[scalar-relativistic r²SCAN] an isolated pair of neutral Sb and Te atoms, lowest electronic state found, spin-unrestricted: ⟨S^2⟩ at 0.35 Å separation = 0.75, ⟨S^2⟩ at 0.4 Å separation = 0.75, ⟨S^2⟩ at 0.45 Å separation = 0.75, ⟨S^2⟩ at 0.5 Å separation = 0.76, ⟨S^2⟩ at 0.6 Å separation = 0.75, ⟨S^2⟩ at 0.7 Å separation = 8.75
[TASK] interstitial H near the interface of Al2O3 on Al0.25Ga0.75N(0001), 1.2 Å into the amorphous Al2O3 from interface 1, the Ga face, (0001), of Al0.25Ga0.75N against Al2O3, bonded to 1 O at charge +1, bonded to 1 Al at charge -1 (remark: one site in one model; its depth differs with its charge; the same calculation in HSE06 missed its lab check): +1/-1 trap level above the Al₀.₂₅Ga₀.₇₅N valence band edge = 2.89 eV
[rev-vdW-DF2] the reaction CH3C(CH)C(CH)CH3* + O* → CH3C(C)C(CH)CH3* + OH* on Ru(10-11): C-H bond length in the transition state (breaking bond) = 1.31 angstrom, r(H···O) of the newly forming bond in the transition structure = 1.41 angstrom, absolute value of the transition-state imaginary frequency, frozen slab = 1296 cm⁻¹, net adsorbate charge at the transition state from Bader analysis = -1.43 e, zero-point vibrational energy correction to the forward reaction barrier = -0.14 eV
[PBE0-D3(BJ)//ωB97X-D3(BJ)] gas-phase DEA reaction GaHF₂ + e⁻ → GaF₂ + H⁻ (remark: not checked against measurements): thermochemical onset at 0 K = 2.66 eV
[RPBE-D3//r²SCAN+rVV10] Hf(NMe2)4 adsorbed on bare Ge(100), with buckled dimers (p(2×2)), undissociated, 0.78 molecules/nm² (remark: the same calculation in r2SCAN+rVV10 missed its lab check): adsorption energy E_ads (negative = exothermic) = -1.95 eV
[PBEsol on r²SCAN+rVV10 geometries] a free-standing (011) film of 8 cation layers cut from monoclinic (P21/c) ZrO2, with 1 HF taken up on each face per 38 Å² cell (remark: not checked against measurements): γ_surf (mean of both faces, relative to the crystal and free HF at 0 K) = 0.4 J m-2, energy measured from the monoclinic (P21/c) bulk and a reservoir of free HF at 0 K = 117.5 meV per cation, [E(slab + n HF) − E(bare slab) − n E(HF)]/n = -2.589 eV
[HSE06-D3(BJ)//r²SCAN+rVV10] OH-terminated amorphous HfO₂ (6.7 OH nm⁻²), reaction [C4H9S]* + Hf(NMe2)4 → NMe2* + [C4H9S]Hf(NMe2)3 (Hf(NMe2)4 = tetrakis(dimethylamido)hafnium) at a full inhibitor layer of butanethiol (bound by BuSH + OH* → C4H9S* + H2O; 3.3 per nm²), 1.19 nm² of surface per supercell (remark: not checked against measurements; from a constrained structure, not a true saddle; one patch of a glass that a learned potential made): apparent activation energy relative to the separated reactants = 0.09 eV, energy barrier with respect to the adsorbed state = 0.98 eV
[rev-vdW-DF2] Mo(110) slab with a PF₃ adsorbate layer, slab area 1.12 × 10⁻¹⁴ cm² per cell (remark: at best metastable in rev-vdW-DF2; a forced packing, past saturation): adsorption energy per adsorbate averaged over the adlayer, 7.1 per square nanometre, negative if bound = -0.79 eV
[rev-vdW-DF2//r²SCAN+rVV10] Si2H6 adsorbed on dried amorphous SiO2, with strained, exposed Si and 1.4 free OH per nm², coverage 0.69 per nm², reacted: split into Si2H5 (on O) and H (on Si), 1 Si-H bond opened (remark: the same calculation in r2SCAN+rVV10 missed its lab check; one small patch, and a learned potential made the glass; the surface is metastable, as it has a lower form; other products may be lower): energy of reactive adsorption from the gas phase, negative for exothermic adsorption = -2.50 eV
[HISS] hydrogen interstitial close to the amorphous HfO₂/amorphous SiO₂ interface, amorphous HfO₂ layer, 5.5 Å away from interface 2, bonded to 1 oxygen when the charge is +2 and to 3 hafnium when it is -1, Fermi level at the top of the valence band of amorphous HfO₂, with respect to H₂ molecules (remark: one site in one model; a charge may be bound only by the small cell; not checked against measurements): defect formation energy in charge state +2 = -4.32 eV
[binary-encounter-Bethe (BEB) theory on Hartree-Fock orbitals with an ωB97M-V threshold] gaseous AlI3, name: aluminium triiodide (remark: not checked against measurements): 10 eV total electron ionisation (EI) cross-section = 0.0678 Å², 12 eV total electron ionisation (EI) cross-section = 1.50 Å², 15 eV total electron ionisation (EI) cross-section = 5.14 Å², 20 eV total electron ionisation (EI) cross-section = 10.1 Å², 30 eV total electron ionisation (EI) cross-section = 15.2 Å², 50 eV total electron ionisation (EI) cross-section = 17.9 Å²
[ωB97M-V/SMD//B3LYP-D4] Si-Ge bond rupture by the HF₂⁻ anion in aqueous media for the native-oxide-capped SiGe cluster model Si(OSiH₃)(GeH₃)₂-GeH₃, plus 3 explicit H2O, etchant conc. 1 M, proceeding associatively (remark: this method missed its lab check; no saddle was found, so a constrained structure stands in for it): free energy of the second transition state (Si–Ge bond breaking) relative to the isolated reactants at 25 °C = 55.6 kJ mol⁻¹
[RPBE on rescaled r²SCAN geometries] tetragonal tungsten silicide (I4/mmm), free-standing 0.46 nm diameter [100] nanowire, 4 atoms/cell, cell formula W₂Si₂ (remark: not checked against measurements; the relaxation wasn't fully converged): energy per atom relative to the bulk crystal at 0 K (excess atoms referenced to W metal) = 1.796 eV per atom, excess energy normalised by nominal surface area (T = 0 K, extra atoms referred to tungsten metal) = 2.42 J m-2
[r²SCAN+rVV10] AlMe2Cl adsorbed on hydroxylated wurtzite ZnO(10-10), with 3.0 terminal OH, 3.0 bridging OH and 3.0 H2O per nm², undissociated, 0.75 molecules/nm² (remark: not checked against measurements; counts from the monomer, though the vapour can be largely dimers; a bond of the surface opens): adsorption energy E_ads (negative = exothermic) = -2.08 eV
[LAK ΔSCF on r²SCAN geometries] amorphous In-Ga-Zn-O (In:Ga:Zn = 5:1:6), Zn atom (neighbours O at 1.94, 1.95, 1.97 and 2.23 Å; nearest metal Zn at 3.03 Å; 2.9 Å from the defect) at interstitial H (charge +1; as a hydroxyl; nearest metals Zn at 2.6 Å, Zn at 2.6 Å, In at 2.6 Å, Zn at 2.8 Å and Zn at 2.8 Å) (remark: not checked against measurements; a learned potential made the glass; includes a lasting rearrangement of the glass; without the cell's charged background, about 0.2 eV higher per unit of positive charge): Zn 2p core-level shift (CLS) from the mean Zn binding energy in the pristine film = 0.15 eV
[r²SCAN+rVV10] barium-doped tetragonal Hf₀.₅Zr₀.₅O₂ (space group P42/nmc) with Ba on 6.25% of its cation sites and compensating vacancies on 3.12% of its O sites, Hf₁₅Zr₁₅Ba₂O₆₂ SQS supercell, one configuration, matched to the polar phase's (001) plane at +2% biaxial strain, own lowest-energy orientation (remark: the tetragonal cell is distorted, and is tetragonal only on average): mean BEC of Ba = 2.83 e, mean BEC of Hf = 5.20 e, mean BEC of Zr = 5.29 e, mean BEC of O = -2.63 e